Calculated properties

Formula & Case & Method & Remark & ⁷¹Ga NMR quadrupolar coupling parameter C_Q [MHz] \\
\hline
amorphous InGaZnO4 (cooled at 3 K/ps) & Ga atom (bonded to 5 O; 2.74 Å from the defect) at an O vacancy holding one H (charge +1; as H on metal; the missing O was bonded to 3 In and 1 Zn; nearest metals In at 2.1 Å, In at 2.1 Å, In at 2.5 Å, Zn at 2.7 Å and Ga at 3.1 Å) & LAK on r2SCAN geometries & such values missed their lab check; a learned potential made the glass & 21.0 \\